First-principles data

compound & space group & system & method & remark & result \\
\hline
indium gallium antimonide (In$_{2}$GaSb$_{3}$) & C222 & - & GGA-PBE & - & density 5.367 g/cm3; average nearest-neighbor distance ⟨d$_{NN}$⟩ 2.768 Å; lattice parameter a 6.492 Å; unit-cell parameter b 19.46 Å; unit-cell edge length c 6.512 Å \\
L10 NiCu & - & +4.5% biaxial strain in the (100) plane & LDA & doubtful & DOS near E$_{F}$ (about ±0.2 eV) 1.112 states/eV per atom \\